Crystal; Symmetry; Method; a [angstrom]; Lattice parameter c [angstrom]
In₃NSb₂; #119; r²SCAN; 4.268; 17.99